Simulation summary

formula  case  functional  remark  result
OH-terminated a-HfO2 (6.7 groups/nm²) following O–H* + Mo[N(CH3)2]4(g) → O–Mo[N(CH3)2]3* + HN(CH3)2(g)  reaction Mo(NMe2)3* + H2 → MoH(NMe2)2* + HNMe2, 1.19 nm² surface unit cell  r²SCAN+rVV10  one patch of a glass that a learned potential made; the precursor's own reaction is doubtful  Bader charge of the reacting Mo atom at the transition state 2.05 e; Bader charge of the reacting N atom at the transition state -1.15 e
clean (10-10) facet of Ru  reaction MoOCl4 → MoOCl3* + Cl*, 0.92 nm² surface unit cell  r²SCAN+rVV10  other bonds change too; r2SCAN+rVV10's magnetism here may be an artefact  Bader charge of the reacting Mo atom at the transition state 1.53 e; Bader charge of the reacting Cl atom at the transition state -0.47 e
clean (110) facet of W  reaction MoO2Cl2 → MoO2Cl* + Cl* at a full inhibitor layer of aniline (bound by aniline → C6H6N* + ½ H2; 2.7 per nm²), less one molecule per cell,, 1.48 nm² surface unit cell  r²SCAN+rVV10  -  Bader charge of the reacting Mo atom at the transition state 1.29 e; Bader charge of the reacting Cl atom at the transition state -0.65 e
hydroxylated monoclinic ZrO2(-111), with 4.5 bridging OH per nm², carrying the product of Mo(PhEt)2 → Mo(PhEt)* + PhEt  reaction Mo(PhEt)* + H2 → Mo(H2)* + PhEt (with the co-reactant's H-H bond parted), 1.33 nm² surface unit cell  r²SCAN+rVV10  the precursor's own reaction is doubtful; the saddle covers only an earlier part of the step  Bader charge of the reacting Mo atom at the transition state 1.01 e